First-principles data

Task: estimate the LAK result for SnPbGeSiO8 (Pmmm, #47) (remark: doubtful: it includes the strain energy of another functional's geometry).
Answer: formation energy -1.70 eV/atom

Task: estimate the PBE result for Hf2ZrSnO8 (I-42m, #121).
Answer: m_h* (harmonic average over directions) 1.583 m0 and largest normal-mode wavenumber at the simulation cell's Brillouin-zone center 689.0 1/cm

Q: What does PBE give for a neutral missing Pb atom (v_Pb) in galena (lead(II) sulfide) (Fm-3m, #225) (supercell of 32 atoms)?
A: The average outward displacement of the defect's nearest neighbors is 0.070 Å and the maximum atomic displacement in the host lattice is 0.079 Å.

Task: estimate the MS2 result for Rb2CdI2Cl2 (I4/mmm, #139) (remark: doubtful: the cell and its end members may not have kept one structure).
Answer: mixing enthalpy with respect to I4/mmm Rb2CdCl4 and I4/mmm Rb2CdI4 -34.69 meV atom⁻¹